Computed values

MnTiO4 (I41md)
functional: r2SCAN+U
remark: not an altermagnet
degree of spin polarisation of a current flowing in the best direction: 0.00 %
maximum altermagnetic spin splitting: 0.00 eV
mean altermagnetic band splitting: 0.000 eV

BaCuB2O5 (C2)
functional: r2SCAN+U
remark: not an altermagnet
degree of spin polarisation of a current flowing in the best direction: 0.00 %
maximum altermagnetic spin splitting: 0.00 eV
mean altermagnetic band splitting: 0.000 eV

Mn2CuSbN (P4/mmm)
functional: DFT-r2SCAN
degree of spin polarisation of a current flowing in the best direction: 8 %
maximum altermagnetic spin splitting: 2.23 eV
mean altermagnetic band splitting: 0.466 eV
energy of the lowest non-altermagnetic order relative to the lowest altermagnetic order: 70.2 meV per magnetic atom

TbFe2SiC (Cmcm)
functional: DFT-r2SCAN
degree of spin polarisation of a current flowing in the best direction: 0.00 %
maximum altermagnetic spin splitting: 0.00 eV
mean altermagnetic band splitting: 0.000 eV
energy of the lowest non-altermagnetic order relative to the lowest altermagnetic order: -121.8 meV per magnetic atom

Ca3IrO6 (R-3)
functional: DFT-r2SCAN
remark: not an altermagnet
degree of spin polarisation of a current flowing in the best direction: 0.00 %
maximum altermagnetic spin splitting: 0.00 eV
mean altermagnetic band splitting: 0.000 eV

Bi2MnFeO6 (P1)
functional: DFT-r2SCAN
remark: not an altermagnet
degree of spin polarisation of a current flowing in the best direction: 0.00 %
maximum altermagnetic spin splitting: 0.00 eV
mean altermagnetic band splitting: 0.000 eV

Ba2Mn2OSe2F2 (I4/mmm)
functional: DFT-r2SCAN
degree of spin polarisation of a current flowing in the best direction: 0.00 %
maximum altermagnetic spin splitting: 0.00 eV
mean altermagnetic band splitting: 0.000 eV
energy of the lowest non-altermagnetic order relative to the lowest altermagnetic order: -0.3 meV per magnetic atom

LiV5O7F (R3m)
functional: r2SCAN+U
degree of spin polarisation of a current flowing in the best direction: 0.00 %
maximum altermagnetic spin splitting: 0.00 eV
mean altermagnetic band splitting: 0.000 eV

Cu2BeO3 (P-4m2)
functional: r2SCAN+U
remark: not an altermagnet
degree of spin polarisation of a current flowing in the best direction: 0.00 %
maximum altermagnetic spin splitting: 0.00 eV
mean altermagnetic band splitting: 0.000 eV

CuMoO4 (C2/c)
functional: r2SCAN+U
remark: not an altermagnet
degree of spin polarisation of a current flowing in the best direction: 0.00 %
maximum altermagnetic spin splitting: 0.00 eV
mean altermagnetic band splitting: 0.000 eV

bunsenite (NiO)
functional: r2SCAN+U
degree of spin polarisation of a current flowing in the best direction: 0.00 %
maximum altermagnetic spin splitting: 0.00 eV
mean altermagnetic band splitting: 0.000 eV

spinel Cu2GeO4
functional: r2SCAN+U
remark: not an altermagnet
degree of spin polarisation of a current flowing in the best direction: 0.00 %
maximum altermagnetic spin splitting: 0.00 eV
mean altermagnetic band splitting: 0.000 eV